First-principles data

| formula | space group | system | functional | remark | result |
|---|---|---|---|---|---|
| Ca₅MgTe₅S | Cm | biaxial ε∥ = -1.5%, (100) plane | PET-MAD-S 1.6+D3(BJ) (machine-learned potential) | - | energy relative to the unstrained cell 3.444 meV/atom; mean in-plane stress, positive in tension -1.264 GPa |
| Si₂CO₆ | C2 | biaxial ε∥ = +1.5%, (001) plane | r2SCAN+D3(BJ) | - | energy relative to the unstrained cell 1.997 meV/atom; mean in-plane stress, positive in tension 2.533 GPa |
| NaFeAlH₆ | P312 | biaxial ε∥ = -1.5%, (0001) plane | DFT-PBEsol | - | energy relative to the unstrained cell 2.730 meV/atom; mean in-plane stress, positive in tension -2.932 GPa |
| In₂Al₅P₅Sb₂ | R3m | -3% [112̄0] uniaxial strain | DFT-r2SCAN | - | energy relative to the unstrained cell 7.610 meV/atom; uniaxial stress, positive in tension -3.365 GPa |
| chalcopyrite silver gallium disulfide | - | biaxial ε∥ = +2.4%, (100) plane | PET-MAD-S 1.6+D3(BJ) (machine-learned potential) | - | energy relative to the unstrained cell 4.172 meV/atom; mean in-plane stress, positive in tension 1.271 GPa |
| CH₃F₂NOS | P1̄ | biaxial ε∥ = -2%, (100) plane | r2SCAN+D3(BJ) | - | energy relative to the unstrained cell 0.529 meV/atom; mean in-plane stress, positive in tension -0.366 GPa |
| InBi₄Se₇ | P3̄m1 | biaxial ε∥ = -1%, (0001) plane | GFN1-xTB (tight binding) | - | energy relative to the unstrained cell 1.113 meV/atom; mean in-plane stress, positive in tension -0.640 GPa |
| Ca8Co | Fm-3m | +1.5% uniaxial strain along [110] | GAM | - | energy relative to the unstrained cell 0.618 meV/atom; uniaxial stress, positive in tension 0.406 GPa |
| Sn₃Sb₂Se₆ | P3̄1m | sheared by +2.25% between the [112̄0] and [0001] axes | PET-MAD-S 1.6 (machine-learned potential) | - | energy relative to the unstrained cell 1.246 meV/atom; shear stress 0.604 GPa |
| copper silver sulfide (AgCuS) | Cmcm | biaxial ε∥ = -1%, (001) plane | PBEsol+D3 | doubtful: it relaxed to a cell whose proportions differ from the given one's by over 8% | energy relative to the unstrained cell 1.883 meV/atom; mean in-plane stress, positive in tension -1.856 GPa |
| Ba₂In₅Al₃ | P4̄m2 | biaxial ε∥ = +1.5%, (001) plane | DFT-PBEsol | - | energy relative to the unstrained cell 2.912 meV/atom; mean in-plane stress, positive in tension 1.004 GPa |
| tellurium (Te) | P3₁21 | +2.4% [0001] uniaxial strain | r2SCAN-L | - | energy relative to the unstrained cell 2.381 meV/atom; uniaxial stress, positive in tension 0.865 GPa |
| L12 PdCu3 | Pm-3m | -1.5% uniaxial strain along [110] | EAM (force field) | - | energy relative to the unstrained cell 0.855 meV/atom; uniaxial stress, positive in tension -1.544 GPa |
| Cd₅SeTe₄ | I4̄ | sheared by +2.25% between the [110] and [001] axes | bond-order (force field) | - | energy relative to the unstrained cell 1.107 meV/atom; shear stress 0.457 GPa |
| TiSnPtS₆ | P3m1 | biaxial ε∥ = +1.6%, (0001) plane | rev-vdW-DF2 | - | energy relative to the unstrained cell 5.251 meV/atom; mean in-plane stress, positive in tension 2.561 GPa |
| Ge2S2SeTe | Pm | +1.5% biaxial strain in the (100) plane, other dimensions held | rev-vdW-DF2 | doubtful | energy relative to the unstrained cell 4.065 meV/atom |